Within r²SCAN, a (110)-oriented film of AlCuPtMn (about 11 Å thick, with Cd for the outermost Al) is found to have a work function Φ of 4.47 eV.

Within DFT-LDA, B substituting for Al (site 2 of 3) in Al5InN4As2 (R3, rhombohedral) (1 in 10) (remark: doubtful: it includes the strain energy of another functional's geometry) is found to have a substitution energy E_sub of 2.84 eV.

P substituting for O (site 2 of 2) in MgCa2O3 (Immm, orthorhombic) (1 in 15) was studied in r2SCAN+rVV10, where its substitution energy E_sub equals 7.22 eV.

Within DFT-LDA, a 2D form of V3WSe8 (Cm, monoclinic) (1 layer) is found to have a magnetic moment per atom of 0.11 μB per atom.